First-principles data

We ran r2SCAN meta-GGA on KLiZnTe2 (I-4m2) and found that its magnetic moment per atom is 0.00 Bohr magnetons per atom. We ran r2SCAN0 on perovskite KMgF3 (Pm-3m) and found that its magnetic moment per atom is 0.00 Bohr magnetons per atom.